Simulation summary

Ru$_3$NbO$_8$ [Cmmm], at 2 GPa | GGA-PBEsol | cell volume per atom: 10.6 A^3/atom
GaInSb2 [P3m1] | GGA-PBE | cell volume per atom: 33.3 A^3/atom
ordered Sn$_{0.25}$Ge$_{0.75}$ [P3m1], +1% biaxial strain in the (11-20) plane | r²SCAN | ε$_{zz}$ (z normal to the (11$\bar{2}$0) plane): -0.467 %
VTaTi$_2$Si$_4$ [Pmmm] | PET-OMAD-S (machine-learned potential) | cell volume per atom: 14.2 A^3/atom
Sn$_5$Si$_7$ [P3m1], -1.6% biaxial strain in the (10-10) plane | GGA-PBE | cell parameter along the c axis: 20.47 Å | density ρ: 4.210 g cm⁻³ | mean NN distance: 2.485 Å | shortest Sn–neighbor distance in the first coordination shell: 2.574 Å | d$_{max}$ from Sn to its first coordination shell: 2.830 Å | ε$_{zz}$ (z normal to the (10$\bar{1}$0) plane): 1.194 %
Al$_2$GaBAs$_4$ [P3m1] | vdW-DF2 (remark: doubtful: the gap is so narrow that the bands may be inverted) | average electron effective mass: 0.09 m_e
wurtzite AlP [P63mc], -2% uniaxial strain along [1-100] | GFN1-xTB (tight binding) | elastic strain energy: 2.738 meV atom⁻¹ | axial stress under uniaxial loading (tensile positive): -2.036 GPa
RuHfSr$_2$O$_6$ [C2/m] | HSE | highest spin magnetic moment among all atomic sites: 1.573 μB
SnGeSi [Cm] | GFN1-xTB (tight binding) | cell volume per atom: 25.8 A^3/atom
AlFe$_3$NaSi [Immm] | GGA-PBE | highest spin magnetic moment among all atomic sites: 2.200 μB
ordered InSe$_{0.25}$S$_{0.75}$ [P$\bar{3}$m1], -1% biaxial strain in the (0001) plane | PBE+D3(BJ) | hole effective mass (harmonic mean over directions): 0.260 m_e | elastic strain energy: 1.532 meV atom⁻¹ | average of the two in-plane principal stresses (tension taken as positive): -0.890 GPa
GeSi$_2$C$_2$Sn [Imm2], at 3 GPa | GGA-PBEsol | cell volume per atom: 14.6 A^3/atom
Zn$_3$PbS$_4$ [P3m1] | MACE-MPA-0 (machine-learned potential) | elastic stiffness constant C$_{11}$: 82.35 GPa | elastic stiffness constant C$_{12}$: 39.56 GPa | elastic stiffness constant C$_{13}$: 25.87 GPa | elastic stiffness constant C$_{33}$: 99.69 GPa | elastic stiffness constant C$_{44}$: -56.77 GPa
TaInN$_2$O [C2/m] | GLLB-SC | calculated smallest direct gap: 2.045 eV
InZr$_2$S$_3$ [P$\bar{3}$m1], on the lattice of Zr2InSe3 | GGA-PBEsol | electronic DOS in a window of about ±0.2 eV centered on the Fermi energy: 0.553 states/eV per atom
PbBaPI [Pmm2], on the lattice of BaPbAsI | PW91 (remark: doubtful: the gap is so narrow that the bands may be crossed or inverted) | calculated energy band gap: 0.02 eV